Calculated properties

## (110)-oriented silicon in which every top surface atom carries one H atom, etch step I2(g) → I (on a further Si) + I (on a further Si), with the surface's Si-Si parted, and Si-H formed (the first reaction of I2 near the Si-Si back bond of (*Si)(*SiH)2SiI), 1.25 nm² cell
transition-state theory on HSE06-D3(BJ)//r2SCAN+rVV10 results
remark: r2SCAN+rVV10 missed its lab check on barriers; a lower path may exist; another bond may react more easily
log10 reaction rate (s⁻¹ per free site, from gas, 1 Torr, 25 °C): -13.7
log10 reaction rate (s⁻¹ per free site, from gas, 1 Torr, 250 °C): -7.2
log10 reaction rate (s⁻¹ per free site, from gas, 1 Torr, 600 °C): -3.6
log10(k/s⁻¹) for barrier crossing from the adsorbed state at 25 °C: -11.6
log10(k/s⁻¹) for barrier crossing from the adsorbed state at 250 °C: -1.4
log10(k/s⁻¹) for barrier crossing from the adsorbed state at 600 °C: 3.9

## (110)-oriented germanium in which every top surface atom carries one H atom, etch step (*Ge)(*GeH)2Ge(OH) + HF(g) → (*GeH)2GeF(OH) + *GeH (HF breaking the Ge-Ge back bond), 1.36 nm² cell
transition-state theory on r2SCAN+rVV10 results
remark: this method missed its lab check on barriers
log10 reaction rate (s⁻¹ per free site, from gas, 1 Torr, 25 °C): -18.9
log10 reaction rate (s⁻¹ per free site, from gas, 1 Torr, 250 °C): -9.4
log10 reaction rate (s⁻¹ per free site, from gas, 1 Torr, 600 °C): -4.3
log10(k/s⁻¹) for barrier crossing from the adsorbed state at 25 °C: -18.1
log10(k/s⁻¹) for barrier crossing from the adsorbed state at 250 °C: -4.9
log10(k/s⁻¹) for barrier crossing from the adsorbed state at 600 °C: 2.1

## F/NH-terminated β-Si3N4(0001) (6.0 F/nm², 6.0 NH/nm²), etch step (*N)2SiF2 + HCl(g) → (*N)SiClF2 + *NH (HCl breaking the Si-N back bond; once the site has reacted with 1 HF; the site also has a dative bond to *NH2), 1.50 nm² cell
transition-state theory on HSE06-D3(BJ)//r2SCAN+rVV10 with a CCSD(T) cluster correction results
remark: r2SCAN+rVV10 missed its lab check on barriers
log10 reaction rate (s⁻¹ per free site, from gas, 1 Torr, 25 °C): -34.2
log10 reaction rate (s⁻¹ per free site, from gas, 1 Torr, 250 °C): -18.7
log10 reaction rate (s⁻¹ per free site, from gas, 1 Torr, 600 °C): -10.4
log10(k/s⁻¹) for barrier crossing from the adsorbed state at 25 °C: -29.4
log10(k/s⁻¹) for barrier crossing from the adsorbed state at 250 °C: -12.0
log10(k/s⁻¹) for barrier crossing from the adsorbed state at 600 °C: -2.8

## amorphous SiO2 with an areal fluorine density of 4.1 atoms/nm², etch step (*O)3SiF + HF(g) → (*O)2SiF2 + *OH (HF breaking the Si-O back bond), at the Si that starts bonded to F at 1.56, O at 1.61, O at 1.62 and O at 1.64 Å, whose 1.64 Å bond breaks, 1.45 nm² cell
transition-state theory on rev-vdW-DF2//r2SCAN+rVV10 results
remark: r2SCAN+rVV10 missed its lab check on barriers; one patch of a glass that a learned potential made; one site of one small amorphous model; the surface is metastable, as it has a lower form
log10 reaction rate (s⁻¹ per free site, from gas, 1 Torr, 25 °C): -12.2
log10 reaction rate (s⁻¹ per free site, from gas, 1 Torr, 250 °C): -6.0
log10 reaction rate (s⁻¹ per free site, from gas, 1 Torr, 600 °C): -2.6
log10(k/s⁻¹) for barrier crossing from the adsorbed state at 25 °C: -6.7
log10(k/s⁻¹) for barrier crossing from the adsorbed state at 250 °C: 1.1

## bare α-Al2O3(0001), etch step CH3Cl(g) → CH3 (on 1 O) + Cl (on 1 Al), with the surface's O-Al and O-Al formed (CH3Cl breaking its C-Cl bond), 1.37 nm² cell
transition-state theory on rev-vdW-DF2//r2SCAN+rVV10 results
remark: not checked against measurements
log10 of the rate per empty site in s⁻¹ for gas-phase reactant at 1 Torr crossing the barrier at 250 °C: -1.7
log10 of the rate per empty site in s⁻¹ for gas-phase reactant at 1 Torr crossing the barrier at 600 °C: -0.4
log10(k/s⁻¹) from the adsorbed state at 25 °C: -6.2
log10(k/s⁻¹) from the adsorbed state at 250 °C: 1.5
log10(k/s⁻¹) from the adsorbed state at 600 °C: 5.7

## adsorbate-free In0.5Ga0.5As(110), etch step *GaCl + HCl(g) → *GaCl-Cl + H (on 1 As), where Cl is shared with In (HCl splitting its H-Cl bond; once the site has reacted with 1 HCl), 1.46 nm² cell
transition-state theory on rev-vdW-DF2//r2SCAN+rVV10 results
remark: not checked against measurements; a barrierless path may exist; the alloy is an ordered stand-in; the molecule first splits at other atoms
log10 reaction rate (s⁻¹ per free site, from gas, 1 Torr, 600 °C): 4.8
log10 of the barrier-crossing rate constant in s⁻¹, from an intermediate, at 25 °C: 5.2
log10 of the barrier-crossing rate constant in s⁻¹, from an intermediate, at 250 °C: 8.4
log10 of the barrier-crossing rate constant in s⁻¹, from an intermediate, at 600 °C: 10.1

## otherwise H-covered 3C-SiC(001)-2×1, reaction H(g) + NH2* → NH* + H2(g) (abstraction by a radical) at a surface Si atom, a neighbouring Si bears H, 1.52 nm² cell
transition-state theory on r2SCAN+rVV10 results
remark: this method missed its lab check on barriers
base-10 logarithm of the per-site rate (s⁻¹, per free site) of barrier crossing from the gas at 1 Torr and 1100 °C: 4.2
base-10 logarithm of the per-site rate (s⁻¹, per free site) of barrier crossing from the gas at 1 Torr and 1350 °C: 4.3
base-10 logarithm of the per-site rate (s⁻¹, per free site) of barrier crossing from the gas at 1 Torr and 1600 °C: 4.4

## Ge(001)-2x1:H, reaction SiHCl3(g) + H* → SiHCl2* + HCl(g) (exchange with a surface group; the molecule's Si atom gives one of its own H atoms to the leaving group, and takes the surface's) at a surface Sn atom next to Ge, 2.56 nm² cell
transition-state theory on ωB97M-V//r2SCAN+rVV10 results
remark: not checked against measurements
base-10 logarithm of the per-site rate (s⁻¹, per free site) of barrier crossing from the gas at 1 Torr and 300 °C: -12.0
base-10 logarithm of the per-site rate (s⁻¹, per free site) of barrier crossing from the gas at 1 Torr and 400 °C: -9.8
base-10 logarithm of the per-site rate (s⁻¹, per free site) of barrier crossing from the gas at 1 Torr and 500 °C: -8.2
log10 of the rate constant in s⁻¹ from an intermediate at 300 °C: -3.9
log10 of the rate constant in s⁻¹ from an intermediate at 400 °C: -1.4
log10 of the rate constant in s⁻¹ from an intermediate at 500 °C: 0.4

## hexagonal BN monolayer, reaction H2O → OH* + H* (dissociative adsorption), 1.35 nm² cell
transition-state theory on HSE06-D3(BJ)//r2SCAN+rVV10 results
remark: r2SCAN+rVV10 missed its lab check on barriers
log10 reaction rate (s⁻¹ per free site, from the gas, 1 Torr, 100 °C): -17.5
log10 reaction rate (s⁻¹ per free site, from the gas, 1 Torr, 200 °C): -13.4
log10 reaction rate (s⁻¹ per free site, from the gas, 1 Torr, 300 °C): -10.8
log10 reaction rate (s⁻¹ per free site, from the gas, 1 Torr, 400 °C): -8.9

## hydroxylated monoclinic HfO2(-111), with 2.3 terminal OH and 2.3 bridging OH per nm², reaction O-SiH2(NEt2)* + H2O → O-SiH2(OH)* + HNEt2 (co-reactant's ligand exchange; following O-H* + SiH2(NEt2)2 → O-SiH2(NEt2)* + HNEt2; the grafted Si is bonded to one O of the surface), 1.31 nm² cell
transition-state theory on ωB97M-V//r2SCAN+rVV10 results
remark: r2SCAN+rVV10 missed its lab check on barriers; a higher saddle may lie on the way; the barrier may be largely the molecule's release from another site
base-10 logarithm of the per-site rate (s⁻¹, per free site) of barrier crossing from the gas at 1 Torr and 300 °C: 4.8
base-10 logarithm of the per-site rate (s⁻¹, per free site) of barrier crossing from the gas at 1 Torr and 400 °C: 4.3
log10(k/s⁻¹) from the adsorbed state at 100 °C: 1.7
log10(k/s⁻¹) from the adsorbed state at 200 °C: 4.2
log10(k/s⁻¹) from the adsorbed state at 300 °C: 5.8
log10(k/s⁻¹) from the adsorbed state at 400 °C: 6.9

## clean InAs(111)B-2×2, reaction PH3(g) → PH2* + H* (dissociative adsorption) at two atoms of one trimer (bare As and bare As), 1.92 nm² cell
transition-state theory on rev-vdW-DF2//r2SCAN+rVV10 results
remark: r2SCAN+rVV10 missed its lab check on barriers
base-10 logarithm of the per-site rate (s⁻¹, per free site) of barrier crossing from the gas at 1 Torr and 400 °C: -10.0
base-10 logarithm of the per-site rate (s⁻¹, per free site) of barrier crossing from the gas at 1 Torr and 550 °C: -7.4
base-10 logarithm of the per-site rate (s⁻¹, per free site) of barrier crossing from the gas at 1 Torr and 700 °C: -5.7
log10(k/s⁻¹) from the adsorbed state at 400 °C: -2.7
log10(k/s⁻¹) from the adsorbed state at 550 °C: 0.1

## hydroxylated wurtzite ZnO(0001), with 5.6 bridging OH per nm², reaction O-SnI3* + H2O → O-SnI2(OH)* + HI (co-reactant's ligand exchange; following O-H* + SnI4 → O-SnI3* + HI; the grafted Sn is bonded to two O of the surface; one surface proton has also moved), 1.08 nm² cell
transition-state theory on r2SCAN+rVV10 results
remark: this method missed its lab check on barriers; other bonds change too; the barrier may be largely the molecule's release from another site; the polar slab has an unscreened field; the saddle may be that of another motion
base-10 logarithm of the per-site rate (s⁻¹, per free site) of barrier crossing from the gas at 1 Torr and 400 °C: -8.5
log10(k/s⁻¹) from the adsorbed state at 100 °C: -23.4
log10(k/s⁻¹) from the adsorbed state at 200 °C: -15.6
log10(k/s⁻¹) from the adsorbed state at 300 °C: -10.5
log10(k/s⁻¹) from the adsorbed state at 400 °C: -6.9

## H/GaN(000-1), reaction GeH4(g) + H* → GeH3* + H2(g) (exchange with a surface group; the molecule's Ge atom gives one of its own H atoms to the leaving group, and takes the surface's) at a surface N atom, H on three top atoms in four, 1.05 nm² cell
transition-state theory on HSE06-D3(BJ)//r2SCAN+rVV10 results
remark: not checked against measurements; a lower path may exist
base-10 logarithm of the per-site rate (s⁻¹, per free site) of barrier crossing from the gas at 1 Torr and 700 °C: -5.8
base-10 logarithm of the per-site rate (s⁻¹, per free site) of barrier crossing from the gas at 1 Torr and 900 °C: -3.5
base-10 logarithm of the per-site rate (s⁻¹, per free site) of barrier crossing from the gas at 1 Torr and 1100 °C: -1.7
log10 of the rate constant in s⁻¹ from an intermediate at 700 °C: -1.8
log10 of the rate constant in s⁻¹ from an intermediate at 900 °C: 1.0
log10 of the rate constant in s⁻¹ from an intermediate at 1100 °C: 3.0

## clean (2×2)-reconstructed GaAs(111)B surface, reaction Sb(CH3)3(g) → Sb(CH3)2* + CH3* (dissociative adsorption) at two atoms of one trimer (bare As and bare As), 1.66 nm² cell
transition-state theory on HSE06-D3(BJ)//r2SCAN+rVV10 results
remark: r2SCAN+rVV10 missed its lab check on barriers; a lower path may exist
base-10 logarithm of the per-site rate (s⁻¹, per free site) of barrier crossing from the gas at 1 Torr and 400 °C: -11.7
base-10 logarithm of the per-site rate (s⁻¹, per free site) of barrier crossing from the gas at 1 Torr and 550 °C: -9.1
base-10 logarithm of the per-site rate (s⁻¹, per free site) of barrier crossing from the gas at 1 Torr and 700 °C: -7.2
log10(k/s⁻¹) from the adsorbed state at 400 °C: -5.9
log10(k/s⁻¹) from the adsorbed state at 550 °C: -2.2
log10(k/s⁻¹) from the adsorbed state at 700 °C: 0.3

## Si0.5Ge0.5(100)-(2×1) surface, each dimer atom capped by one H, etch step H2O2(g) → H2O (near the surface, with no covalent bond to it) + O (on the site's own Ge and its neighbour Si), with the surface's Ge-Si (the named bond) parted (the first reaction of H2O2 near the Ge-Si dimer bond of (*Si)2(*SiH)GeH), near the site: one Si atom starts bonded to H at 1.49, Ge at 2.38, Ge at 2.39, Ge at 2.44 Å, 1.22 nm² cell
transition-state theory on RPBE//r2SCAN+rVV10 results
remark: r2SCAN+rVV10 missed its lab check on barriers; another bond may react more easily; one random arrangement of the alloy
log10 of the rate per empty site in s⁻¹ for gas-phase reactant at 1 Torr crossing the barrier at 25 °C: -10.5
log10 of the rate per empty site in s⁻¹ for gas-phase reactant at 1 Torr crossing the barrier at 250 °C: -5.0
log10 of the rate per empty site in s⁻¹ for gas-phase reactant at 1 Torr crossing the barrier at 600 °C: -1.8

## H-precovered AlN(0001), reaction site excepted, reaction In(CH3)3(g) + NH2* → NH(In(CH3)2)* + CH4(g) (exchange with a surface group; the two bonds swap partners) at a surface Al atom, H on three top atoms in four, a neighbouring Al bears H, 1.00 nm² cell
transition-state theory on HSE06-D3(BJ)//r2SCAN+rVV10 results
remark: not checked against measurements; a lower path may exist; other bonds change too; the surface rearranged as it relaxed
base-10 logarithm of the per-site rate (s⁻¹, per free site) of barrier crossing from the gas at 1 Torr and 1100 °C: 0.1
base-10 logarithm of the per-site rate (s⁻¹, per free site) of barrier crossing from the gas at 1 Torr and 1350 °C: 0.2
base-10 logarithm of the per-site rate (s⁻¹, per free site) of barrier crossing from the gas at 1 Torr and 1600 °C: 0.4

## hydroxylated (111) surface of bixbyite-type Y2O3, bearing 3.1 bridging OH groups per square nanometre, reaction O-Y(MeCp)2* + H2O → O-Y(MeCp)(OH)* + MeCpH (co-reactant's ligand exchange; following O-H* + Y(MeCp)3 → O-Y(MeCp)2* + MeCpH; the grafted Y is bonded to one O and one OH of the surface), 1.94 nm² cell
transition-state theory on RPBE//r2SCAN+rVV10 results
remark: r2SCAN+rVV10 missed its lab check on barriers; the barrier may be largely the molecule's release from another site
base-10 logarithm of the per-site rate (s⁻¹, per free site) of barrier crossing from the gas at 1 Torr and 200 °C: -0.8
base-10 logarithm of the per-site rate (s⁻¹, per free site) of barrier crossing from the gas at 1 Torr and 300 °C: -0.3
base-10 logarithm of the per-site rate (s⁻¹, per free site) of barrier crossing from the gas at 1 Torr and 400 °C: 0.1
log10(k/s⁻¹) from the adsorbed state at 100 °C: 3.6
log10(k/s⁻¹) from the adsorbed state at 200 °C: 5.6
log10(k/s⁻¹) from the adsorbed state at 300 °C: 6.9

## amorphous Si2N2O with 1.7 NH2, 3.4 OH and 3.4 NH per nm², etch step (*N)(*O)2Si(OH) + H2O(g) → (*N)(*O)Si(OH)2 + *OH (H2O breaking the Si-O back bond, with a neighbouring group of the surface as the proton's relay), at the Si that starts bonded to O at 1.62, O at 1.63, O at 1.63 and N at 1.71 Å, whose 1.63 Å bond breaks, 1.18 nm² cell
transition-state theory on RPBE//r2SCAN+rVV10 results
remark: r2SCAN+rVV10 missed its lab check on barriers; a lower path may exist; its edge-sharing tetrahedra may be unusually reactive; one patch of a glass that a learned potential made; one site of one small amorphous model; the surface is metastable, as it has a lower form
log10 reaction rate (s⁻¹ per free site, from gas, 1 Torr, 250 °C): -19.9
log10 reaction rate (s⁻¹ per free site, from gas, 1 Torr, 600 °C): -11.2
log10(k/s⁻¹) for barrier crossing from the adsorbed state at 25 °C: -33.2
log10(k/s⁻¹) for barrier crossing from the adsorbed state at 250 °C: -13.4
log10(k/s⁻¹) for barrier crossing from the adsorbed state at 600 °C: -2.9

## InF3(01-12), ligand transfer F* + SiHCl(CH3)2 → H* + SiFCl(CH3)2, which hands H to a top In atom (originally bonded to 6 F), 1.17 nm² cell
transition-state theory on ωB97M-V//r2SCAN+rVV10 results
remark: r2SCAN+rVV10 missed its lab check on barriers; other bonds change too; the products lie above the transition state
log10 of the rate per empty site in s⁻¹ for gas-phase reactant at 1 Torr crossing the barrier at 150 °C: 1.8
log10 of the rate per empty site in s⁻¹ for gas-phase reactant at 1 Torr crossing the barrier at 250 °C: 1.6
log10 of the rate per empty site in s⁻¹ for gas-phase reactant at 1 Torr crossing the barrier at 350 °C: 1.4

## otherwise uncovered (110) surface of InSb, reaction AsH3(g) + CH3* → AsH2* + CH4(g) (exchange with a surface group; the molecule's H atom bonds to the surface group's C atom, and the rest of the molecule stays on the surface) at a surface In atom, a neighbouring Sb bears H, 1.80 nm² cell
transition-state theory on rev-vdW-DF2//r2SCAN+rVV10 results
remark: not checked against measurements
base-10 logarithm of the per-site rate (s⁻¹, per free site) of barrier crossing from the gas at 1 Torr and 300 °C: -3.0
base-10 logarithm of the per-site rate (s⁻¹, per free site) of barrier crossing from the gas at 1 Torr and 400 °C: -2.3
base-10 logarithm of the per-site rate (s⁻¹, per free site) of barrier crossing from the gas at 1 Torr and 500 °C: -1.7
log10(k/s⁻¹) from the adsorbed state at 300 °C: 3.6
log10(k/s⁻¹) from the adsorbed state at 400 °C: 4.7
log10(k/s⁻¹) from the adsorbed state at 500 °C: 5.6